First-principles data

HfZr3Se12 (space group Cm) (uniaxial strain ∥ [010]: -1.5%) was studied in DFT-r2SCAN, where its calculated bandgap energy equals 0.55 eV.
Within optB88-vdW, LaCdIn5 (space group P4/mmm) (remark: without LO-TO splitting) is found to have a highest optical phonon frequency at Γ of 141 cm^-1.
Within DFT-HSE06, Ag2TlFeS4 (space group I-4) (same cell size and shape as Ag2TlInS4) is found to have a largest single-site spin moment (m_max) of 3.893 μ_B.
CrTe3Se8 (space group P-3m1) was studied in TM, where its average DOS within approximately ±0.4 eV of the Fermi level equals 0.377 states/eV per atom, its DOS spin polarization near E_F equals 42.19 % and its largest single-site spin moment (m_max) equals 2.719 μ_B.
CrAl2Mo2C5 (space group R3m) was studied in DFT-r2SCAN, where its heat of formation equals 0.15 eV atom⁻¹.
Within DFT (LDA), C10H6N4O4 (space group Fmmm) (at 1 GPa) is found to have a calculated direct band gap of 1.649 eV.
Hf2Ti4NiSb (space group Pm) (-1.6% biaxial strain parallel to (100)) was studied in HSE12s, where its average DOS within approximately ±0.2 eV of the Fermi level equals 0.694 states/eV per atom, its energy difference ΔE with respect to the unstrained lattice equals 6.957 meV/atom and its mean in-plane stress σ_∥ (positive = tensile) equals -4.140 GPa.
Cl (space group Cmce) (at 3 GPa) was studied in GW (G0W0 from HSE06), where its calculated direct band gap equals 6.137 eV.